Computed values

Crystal & Space group & Case & Method & Calculated electronic band gap [eV] \\
\hline
GdSnAl3 & I4mm & at the lattice parameters of GdGaAl3 & HSE06 & 0.00 \\